DFT results

When O on P's site in zinc-blende AlP [F-43m] (charge +1, O relaxed off the site, no free-carrier scattering, 1e20 defects/cm³) is calculated with PBEsol (partly with r2SCAN force constants) + T-matrix and Boltzmann transport (remark: the same calculation in r2SCAN missed its lab check on dopants that give free carriers), the average inverse relaxation time for phonon-defect scattering at 1 THz (mass term only) is 0.013 ns⁻¹, the average inverse relaxation time for phonon-defect scattering at 1.5 THz (mass term only) is 0.068 ns⁻¹, the average inverse relaxation time for phonon-defect scattering at 2 THz (mass term only) is 0.24 ns⁻¹, the average inverse relaxation time for phonon-defect scattering at 3 THz (mass term only) is 2.1 ns⁻¹, the average inverse relaxation time for phonon-defect scattering at 4 THz (mass term only) is 9.3 ns⁻¹ and the average inverse relaxation time for phonon-defect scattering at 6 THz (mass term only) is 20 ns⁻¹. When a Ru atom (bonded to 4 O) of intact adsorbed RuO4 on 0.25 ML O(hcp)/Ru(0001)-(2×2) (coverage 0.99 per nm²) is calculated with r2SCAN ΔSCF on r2SCAN+rVV10 geometries (remark: not checked against measurements; partly dissociated, with a bond stretched by over 18%; at best metastable, as a reacted form is lower; less sure for a transition metal in a compound), the Ru 3d5/2 binding energy shift relative to Ru bonded to 4 O in gas-phase RuO$_4$, with the work function of the adsorbate-free surface added is -9.03 eV, the ruthenium 3d5/2 chemical shift (initial-state part, relative to ruthenium bonded to 4 O in RuO$_4$ vapour, after adding the work function of the surface without adsorbates) is -4.99 eV and the core-hole screening part of ΔE$_B$(Ru 3d5/2) relative to Ru coordinated by 4 O in RuO$_4$(g), with the adsorbate-free work function Φ added is -4.04 eV. When the gas-phase reaction Be(OiPr)2 → BeH(OiPr) + Me2CO is calculated with PBE0-D3(BJ) (remark: not checked against measurements; the saddle lies below the separated products), the ΔH^‡(298 K), single step is 159.2 kJ/mol and the entropy of activation at 298 K and 1 bar (one step) is -6 J/(mol K). When H_i in low-density a-InGaZnO$_4$ (ρ = 4.75 g/cm³) is calculated with DD-PBE0 (remark: a learned potential made the glass; only 16 of 32 sites gave a value; leaves out levels buried in the valence band), the site-to-site standard deviation of the filled Kohn-Sham H level, q = -1 is 0.14 eV.